Simulation summary

H_i defect in amorphous In-Al-Zn oxide, cation ratio In:Al:Zn = 3:1:2, mean for O sites with a first coordination shell of 1 In, 1 Al and 1 Zn / DFT-r2SCAN (remark: a learned potential made the glass; not checked against measurements) / ΔE relative to the O-site average, q = +1 -0.04 eV
bare MgO(100) surface, C atom (bonded to 2 H, C and Ga; one of 3 alike) of intact adsorbed GaEt3, surface coverage 0.71 nm⁻² / r²SCAN ΔSCF on r²SCAN+rVV10 geometries (remark: its lab check passed, but had no case like this) / C 1s BE (vs. E$_{vac}$ of the adsorbate-free surface, one-point calibration to experiment) 287.99 eV
amorphous In-Ga-O with In:Ga = 1:2, O atom (bonded to 2 In and 2 Ga; 3.41 Å from the defect) at an O vacancy (charge +2; the missing O was bonded to 1 In and 2 Ga; nearest metals Ga at 2.1 Å, Ga at 2.4 Å, Ga at 2.8 Å, In at 3.2 Å and Ga at 3.4 Å) / HSE06 on r²SCAN geometries (remark: such values missed their lab check; a learned potential made the glass; includes a lasting rearrangement of the glass) / ¹⁷O C_Q -3.31 MHz
excess Ir atom in non-crystalline Ta$_3$N$_5$, q = -1, midgap Fermi level, mean over the most stable site in each supercell / DD-PBE0 on r²SCAN geometries (remark: not checked against measurements; a learned potential made the glass; charge or spin leaves the guest in some cells) / E$_{sol}$ vs. isolated Ir atom -5.58 eV
solution-phase Si-Si bond oxidation of SiF$_3$-SiH$_2$SiH$_3$ (Si cluster model, oxidizer: H$_2$O$_2$, solvent: water), stepwise oxidative pathway, 1 M etchant, 3 added explicit waters / B3LYP-D4/C-PCM (remark: this method missed its lab check) / G(top) − G(bottom) at 25 °C for the two points that set the ωB97M-V barrier 43.2 kJ mol⁻¹
As_Si–H complex near the interface of HfO$_2$/SiO$_2$ on Si$_{0.75}$Ge$_{0.25}$(001) strained to Si, interface 1 (upper (001) face of Si$_{0.75}$Ge$_{0.25}$ under SiO$_2$), 3.1 Å into Si$_{0.75}$Ge$_{0.25}$ / HISS (remark: one site in one model; a metastable level in HSE06; the passivant doesn't stay bonded at the defect; the same calculation in HSE06 missed its lab check) / +2/+1 trap level above the Si$_{0.75}$Ge$_{0.25}$ valence band edge 0.16 eV
Ge at the Σ11 (113)[1-10] symmetric tilt grain boundary in bcc Mo, one solute atom per 0.99 nm² / DFT-PBEsol (remark: the same calculation in r2SCAN missed its lab check) / segregation energy at the preferred site with respect to the substitutional position in bulk Mo (negative = exothermic) -1.03 eV
bixbyite In$_2$O$_3$ [No. 206], complex formed by Ti incorporated on the In sublattice and interstitial O, q = +2, S = 1/2, 6-fold coordinated In site with a mean O–In distance of 2.19 Å, approximate C1 symmetry / PBEsol on HSE06 geometries / sum of In atomic spin populations 0.00 electrons / sum of O atomic spin populations 1.02 electrons / sum of Ti atomic spin populations -0.02 electrons
amorphous Ga-Zn oxide (Ga:Zn = 1:1), O atom (bonded to 2 Ga and 1 Zn; 3.68 Å from the defect) at interstitial H (charge -1; as a hydroxyl; nearest metals Zn at 2.3 Å, Zn at 2.4 Å, Ga at 2.6 Å, Zn at 2.9 Å and Ga at 2.9 Å) / LAK on r²SCAN geometries (remark: such values missed their lab check; a learned potential made the glass; metals trap two of the electrons; includes a lasting rearrangement of the glass) / ¹⁷O C_Q 5.13 MHz
the reaction H2* → 2 H* on Ni/Si-terminated NiSi(010) (axes b < a < c) / harmonic transition-state theory on RPBE//rev-vdW-DF2 / log10 k$_b$ (s⁻¹ per site, unit coverages) at 300 °C 3.6 / log10 of the reactive sticking probability at 300 °C -6.0
the reaction Ni(tmeda)Cl2(g) + 1/3 (CH3)2NNH2(g) → Ni(s) + tmeda(g) + 2/3 HCN(g) + 2 HCl(g), tmeda: tetramethylethylenediamine / RPBE//rev-vdW-DF2 (remark: this method missed its lab check, putting depositions too far uphill) / E$_{elec}$(products) − E$_{elec}$(reactants) 1.15 eV / free energy change of the reaction at 200 °C, 1 bar of each gas -0.98 eV / free energy change of the reaction at 300 °C, 1 bar of each gas -1.34 eV / free energy change of the reaction at 400 °C, 1 bar of each gas -1.71 eV
second TS of Si-N bond breaking in the Si₃N₄ model cluster Si(NH$_2$)$_2$(OH)-NH$_2$ by HF together with HCl in aqueous solution, 3 further explicit waters, etchant at 1 mol/L, its parts already together, associative path; at this point: 2 H transfers / B3LYP-D4/C-PCM / distance between the central Si and the leaving N 1.990 Å / imaginary frequency magnitude 724 cm⁻¹
amorphous Ga-Zn oxide (Ga:Zn = 1:2), Zn atom (bonded to 4 O at 1.92 to 2.05 Å) (the lower in coupling of 2 such), defect-free, quenched sample 5 / r²SCAN with semicore states (remark: such values missed their lab check; a learned potential made the glass; the sign means little, as η is near 1) / C_Q(⁶⁷Zn) -23.9 MHz
interstitial-type O defect near the boundary of non-crystalline HfO$_2$ on non-crystalline InGaZnO$_4$, in the amorphous InGaZnO$_4$ layer, 1.6 Å away from interface 1, 0 state bound to 1 In + 1 O + 1 Zn, -2 state to 1 Hf + 1 In + 1 Zn / DFT-r2SCAN (remark: one site in one model; a metastable level in HSE06; the glass itself may hold the carrier; includes a wider rearrangement of the stack; not converged with the cell's size; the same calculation in HSE06 missed its lab check) / trap energy E$_T$ − E$_V$ for the -1/-2 transition, with respect to the a-InGaZnO$_4$ valence band 0.62 eV
wurtzite ZnO with Y on 8.33% of the cation sites and compensating vacancies on 4.17% of the cation sites, stress-free, one quasi-random Zn42Y4O48 cell, lowest unconstrained path found for polarization reversal in 48 formula units / HSE06 on r²SCAN+rVV10 geometries (remark: not checked against measurements) / transition-state energy for polarization switching, relative to the initial polar state 46.6 meV per formula unit
cubic Si [No. 227], thallium on the silicon site at the undissociated screw dislocation, Burgers vector 1/2⟨110⟩, line along ⟨110⟩, core structure: glide set, reconstructed with a double period, one defect per 15.4 Å of line / HSE06 on r²SCAN geometries (remark: the same calculation in r2SCAN missed its lab check) / binding energy to the dislocation (positive = attractive) at a Fermi level 0.22 eV above the VBM 0.87 eV / binding energy to the dislocation (positive = attractive) at a Fermi level 0.95 eV above the VBM 0.56 eV
orthorhombic TiSi$_2$ [No. 63], Os in solid solution, rich limits from the elemental reference phases or the onset of spontaneous vacancy formation, neglecting secondary compound phases / PBEsol on r²SCAN geometries (remark: the same calculation in r2SCAN missed its lab check; this route is in doubt) / activation energy for Ti-vacancy-mediated diffusion at equilibrium under Ti-rich conditions, referenced to the most stable site 10.32 eV / equilibrium activation energy Q for diffusion via Ti vacancies in the Si-rich limit, measured from its lowest-energy site 5.28 eV
GeO$_2$ with an amorphous structure, one H2 molecule / r²SCAN on r²SCAN+rVV10 geometries (remark: not checked against measurements; a learned potential made the glass) / median lowest-site insertion energy E$_{ins}$ (5 cells, free-gas reference, negative = bound) -0.06 eV
Al$_2$SSe$_2$ quintuple layer of α-In$_2$Se$_3$ type (Se-Al-S-Al-Se from the top), in a form with both metals fourfold, on its own relaxed lattice / DFT-r2SCAN (remark: not checked against measurements) / ΔE relative to the polar phase 174.77 meV per 5-atom cell
near-interface N_O plus H in an a-HfO$_2$/a-In$_2$O$_3$ stack, z = 0.6 Å into amorphous In$_2$O$_3$, with z = 0 at interface 1 / DFT-HSE06 (remark: one site in one model; the passivant doesn't stay bonded at the defect; its depth differs with its charge) / integrated spin density in charge state +5 1 μ_B / highest Hirshfeld atomic spin density, on N, q = +5 0.52 μ_B
amorphous 1:4:1 indium-gallium-zinc oxide, O atom (bonded to 1 In and 2 Ga; 2.96 Å from the defect) at interstitial H (charge -1; as a hydroxyl; nearest metals Ga at 2.5 Å, In at 2.7 Å, In at 2.8 Å, In at 3.2 Å and Ga at 3.2 Å) / DFT-r2SCAN (remark: such values missed their lab check; a learned potential made the glass; metals trap two of the electrons, and in HSE06 such forms are almost never as stable as charge +1) / ¹⁷O C_Q 5.49 MHz / quadrupole asymmetry parameter η 0.05
the reaction Rh(MeCp)(chd)* → Rh(MeCp)* + chd* on Rh(111) precovered with 1.3 (MeCp) per nm², 1.57 nm² cell, chd: 1,3-cyclohexadiene / harmonic transition-state theory on RPBE//rev-vdW-DF2 (remark: the barrier may be too high, as the path starts above the reactants' lowest state; the saddle is mainly another motion than the bond's breaking; may be too fast, as any rise to the separated fragments isn't counted) / log10(s$_r$) at 300 °C, with s$_r$ the reactive sticking coefficient without blocking by the layer -26.3
CHCHCHCHCHC* → CHCCHCHCHC* + H* on Pt(111) / rev-vdW-DF2 (remark: not checked against measurements) / surface reaction energy ΔE, each adsorbate in its own cell -0.12 eV
uncovered (111) face of CoSi$_2$ with a terminal silicon–cobalt–silicon trilayer, surface Si atom (bonded to 3 Co and 2 Si, and to I and Ti of the adsorbate; level with the adsorbate-free surface's top heavy atom; one of 2 alike) beside intact adsorbed TiI4, surface coverage 0.91 nm⁻² / r²SCAN+rVV10 (remark: partly dissociated, with a bond stretched by over 18%; at best metastable, as a reacted form is lower) / minimum bond distance r$_{min}$(Si–Co) 2.19 Å / longest Si–Co bond 2.31 Å / shortest Si–Si bond 2.56 Å / largest bonded Si–Si distance 2.60 Å / Si–I bond length to the adsorbate 2.74 Å / Si–Ti bond length to the adsorbate 2.81 Å